First-principles data

[DFT-PBEsol] Hf4NbC2N3 (Cm), neutral Hf vacancy (site 2 of 4), 30-atom cell: DOS near EF (about ±0.4 eV) = 0.236 states/eV per atom
[DFT-PBEsol] rhombohedral BaHf4S8 (R-3m), neutral interstitial hafnium, 26-atom supercell, elemental reference states (remark: doubtful: this method may have relaxed the cell to another structure than the given one): E_form = 1.28 eV